DFT results

compound; symmetry; theory; energy of mixing from MgCdZn2Te4 and MgCdZn2Se4 in the R3m structure [meV/atom]
monoclinic CdMgSe3TeZn2; Pm; hybrid DFT (HSE06); 34.81
Mg2Cd2Zn4Te3Se5; Pm; hybrid DFT (HSE06); 33.29